DFT results

With transition-state theory on RPBE-D3(0) on r2SCAN+rVV10 geometries, we obtain for a lone Br atom on free-standing 2D h-BN with a 6-atom ring vacancy, the pore rim of 6 atoms each carrying one H (remark: not checked against measurements; the atom probably desorbs more easily than it passes; rough, by a factor of ten or more; no tunnelling) a common logarithm of the rate per second of passage over the barrier through the sheet, from where it lands, at 25 °C of -7.5 and a common logarithm of the rate per second of passage over the barrier through the sheet, from where it lands, at 400 °C of 3.0.
With transition-state theory on r2SCAN+rVV10, we obtain for one Ar atom on free-standing graphene with a four-atom hole (one C and its three neighbours) (remark: not checked against measurements; assumes that the spin changes freely; rough, by a factor of ten or more; no tunnelling) a decadic logarithm of the sheet penetration rate (s⁻¹ per opening, from free gas at 1 bar, 25 °C) of -76.0, a log10 of the pre-exponential term of the membrane-crossing rate in s⁻¹ per pore, from feed gas at 1 bar and 25 °C of 5.1, a decadic logarithm of the sheet penetration rate (s⁻¹ per opening, from free gas at 1 bar, 400 °C) of -30.5 and a log10 of the pre-exponential term of the membrane-crossing rate in s⁻¹ per pore, from feed gas at 1 bar and 400 °C of 5.4.
Calculations on one N2 molecule on pristine freestanding 1L InSe with transition-state theory on r2SCAN+rVV10 (remark: not checked against measurements; bonds of the sheet break open; rough, by a factor of ten or more; no tunnelling) yield a decadic logarithm of the sheet penetration rate (s⁻¹ per opening, from free gas at 1 bar, 25 °C) of -53.9, a log10 of the pre-exponential term of the membrane-crossing rate in s⁻¹ per pore, from feed gas at 1 bar and 25 °C of 4.8, a decadic logarithm of the sheet penetration rate (s⁻¹ per opening, from free gas at 1 bar, 400 °C) of -20.7 and a log10 of the pre-exponential term of the membrane-crossing rate in s⁻¹ per pore, from feed gas at 1 bar and 400 °C of 5.3.
With transition-state theory on r2SCAN+rVV10, we obtain for one S atom on freestanding h-BN monolayer with a Stone–Thrower–Wales defect (relaxed defect asymmetric between its two sides, one designated the upper) (remark: not checked against measurements; bonds of the sheet break open; new bonds form within the sheet; leaves out a step that changes one of the sheet's bonds; the atom heals the defect; only between two bound sites, not for getting free; rough, by a factor of ten or more; no tunnelling) a log10 of the rate of crossing the barrier through the sheet in s⁻¹, from where it lands from above, 25 °C of -16.7, a log10 of the prefactor for crossing the barrier through the sheet in s⁻¹ (from where it lands from above, 25 °C) of 12.2, a log10 of the rate of crossing the barrier through the sheet in s⁻¹, from where it lands from above, 400 °C of -0.5 and a log10 of the prefactor for crossing the barrier through the sheet in s⁻¹ (from where it lands from above, 400 °C) of 12.3.
Calculations on a single S atom on free-standing single-layer 1H-WSe2 with a monovacancy in the upper Se plane with transition-state theory on rev-vdW-DF2 on r2SCAN+rVV10 geometries (remark: not checked against measurements; bonds of the sheet break open; the atom probably desorbs more easily than it passes; rough, by a factor of ten or more; no tunnelling) yield a log10 of the rate of crossing the barrier through the sheet in s⁻¹, from where it lands from above, 25 °C of -101.0 and a log10 of the rate of crossing the barrier through the sheet in s⁻¹, from where it lands from above, 400 °C of -37.4.
Calculations on one Cl atom on free-standing graphene with a divacancy whose 4 rim atoms are replaced by N and O in turn with transition-state theory on HSE06-D3(BJ) on r2SCAN+rVV10 geometries (remark: not checked against measurements; bonds of the sheet break open; the atom probably desorbs more easily than it passes; rough, by a factor of ten or more; no tunnelling) yield a common logarithm of the rate per second of passage over the barrier through the sheet, from where it lands, at 25 °C of -36.6 and a common logarithm of the rate per second of passage over the barrier through the sheet, from where it lands, at 400 °C of -9.4.